First-principles data

Task: estimate the r2SCAN result for triclinic Mg4SiGe3N8 (P1, #1).
Answer: formation energy -0.89 eV/atom

Q: What does r2SCAN give for orthorhombic Ti2MoSi6 (C222, #21) (remark: without LO-TO splitting)?
A: The ω_max(Γ) is 417 cm⁻¹.

Q: What does LDA give for tetragonal Rb2CaMgSb2 (P-4m2, #115)?
A: The atomic volume is 34.6 Å³/atom.

Q: What does PBEsol give for monoclinic K4H2ClBr (P2/m, #10) (+1.5% biaxial strain in the (001) plane)?
A: The calculated band-gap energy is 3.50 eV.

Task: estimate the vdW-DF3-opt1 result for cubic TiRh7 (Fm-3m, #225).
Answer: bulk modulus K 272 GPa

Q: What does SCAN+rVV10 give for orthorhombic ordered Ga0.2Al0.8N (Immm, #71)?
A: The atomic volume is 8.4 Å³/atom.

Q: What does GFN1-xTB (tight binding) give for orthorhombic B5N3P2 (Imm2, #44)?
A: The me* is 0.87 mₑ.

Q: What does RPA@r2SCAN give for trigonal Ti2CN4 (P-3m1, #164)?
A: The formation energy is -0.79 eV/atom.

Q: What does PET-OMAD-S (machine-learned potential) give for trigonal KGaAsH (P3m1, #156) (remark: without LO-TO splitting)?
A: The ω_max(Γ) is 1542 cm⁻¹.

Q: What does r2SCAN give for tetragonal Mg2PdIn (P4/mmm, #123)?
A: The near-Fermi-level density of states (DOS, window half-width ≈ 0.2 eV) is 0.300 states/eV per atom, the average Fermi velocity is 10.60 10⁵ m/s, the intraband plasma frequency ωp (isotropic average) is 7.419 eV, the unscreened plasma energy in the basal plane is 7.254 eV, the unscreened plasma frequency along c is 7.739 eV and the mean ρ0 × λ over crystal directions is 10.36 10⁻¹⁶ Ω m².

Task: estimate the PBEsol result for orthorhombic ordered Hf0.2Zr0.8 (Immm, #71) (+2% biaxial strain in the (010) plane, other dimensions held).
Answer: near-Fermi-level density of states (DOS, window half-width ≈ 0.2 eV) 0.934 states/eV per atom, elastic strain energy 13.03 meV per atom and direction-averaged in-plane stress σip (positive for tension) 4.511 GPa

Q: What does r2SCAN give for CdIn2GeO6 (R-3)?
A: The atomic volume is 12.2 Å³/atom.

Q: What does HSE06 give for hexagonal Y2AgAuTe (P-6m2, #187) (at 3 GPa)?
A: The min. optical phonon freq. at Γ (imag. as negative) is 47.23 cm⁻¹.

Task: estimate the PBEsol result for ZrO2 (Pbca) (on the lattice of SnO2).
Answer: ε(0) 20.8
In experiments on unstrained ZrO2 (phase not stated), the static permittivity is 25 (approximate value).

Q: What does SevenNet-l3i5 (machine-learned potential) give for monoclinic ordered Zr0.5Ti0.5Ta5 (C2/m, #12)?
A: The bulk modulus K is 173 GPa.

Task: estimate the r2SCAN result for Ti2NbTa3N6 (R3).
Answer: formation energy -1.26 eV/atom